Calculated properties

Formula & Space group & Functional & net spin moment [Bohr magnetons per atom] \\
\hline
monoclinic CdHg$_2$Se$_3$ & Cc & HSE06 hybrid DFT & 0.00 \\